Ti$_{3}$NbO$_{8}$ (space group #71) by PBEsol → E$_{form}$ -2.99 eV/atom
BaMgSeTe (space group #160) by PBE → E$_{form}$ -1.38 eV/atom